First-principles data

r²SCAN+rVV10 run on CaY7Bi2Se6 (Fm-3m), (100) surface finished: E_surf = 0.6 J m⁻²
r²SCAN run on LaOs₃IrSb₁₂ (lanthanum osmium iridium antimonide) (R-3), (13-41) facet (remark: may be polar) finished: E_surf = 1.2 J m⁻²